Task: estimate the r²SCAN result for Ba8Rh3Au2 in C2/m.
Answer: principal EFG component Vzz at the Au site 5.03 ×10²¹ V/m², quadrupole asymmetry parameter for gold 0.43, magnitude of the Au quadrupole coupling constant 66.6 MHz and Au NQR frequency ν_NQR (highest line) 34.3 MHz